A surface O atom (bonded to Si, and to Si of the adsorbate; level with the adsorbate-free surface's top heavy atom) beside the adsorbed product of the step O-SiMe2(OMe)* + O3 → O-SiMe(OMe)(OOOMe)* (earlier: SiMe2(OMe)2 binds at O-H and loses OMe as MeOH) on α-cristobalite SiO2(101) with 4.9 single silanols per nm² (coverage 0.61 per nm²) was studied in PBEsol ΔSCF on r2SCAN+rVV10 geometries (remark: its lab check passed, but had no case like this; the product may have lower forms), where its core-level O 1s binding energy (from the vacuum level of the adsorbate-free surface, calibrated to one measured line) equals 538.06 eV and its core-level O 1s binding-energy shift (relative to the substrate's own line) equals 0.12 eV.
Within HSE, the F_O–Li_Ga complex in β-gallium(III) oxide (charge +2, spin 3/2, on the Ga site with 4 O at a mean 1.84 Å and the O site with 4 Ga at a mean 2.01 Å, about Cs symmetry, nucleus: Ga with 6 O at 1.93 to 2.06 Å, 2.02 Å from the atom with the most spin, mean of 2 alike) (remark: the ground state is unsure; the isotropic part lacks core polarization) is found to have a principal ⁶⁹Ga hyperfine value (smallest in size) of -20.7 MHz, a principal ⁶⁹Ga hyperfine value (middle in size) of -20.9 MHz and a principal ⁶⁹Ga hyperfine value (largest in size) of -21.5 MHz.